Simulation summary

Calculations on thermal atomic layer deposition of iridium on the Ir(100) surface from IrCp(C2H4)2 followed by H2O (doses: 10 Pa for 2 s then 100 Pa for 10 s, with 5 s purges) with a mean-field microkinetic model on optB88-vdW//rev-vdW-DF2 (worse than guessing on published processes) (remark: this model missed its lab check; the model has no sink for the precursor's carbon, so any that stays limits growth; no growth of Ir, with solid C favoured; that may be false, as this functional puts deposition too far uphill) yield a net per-cycle Ir growth at 100 °C of 0.00 atoms/nm² and a net per-cycle Ir growth at 200 °C of 0.00 atoms/nm².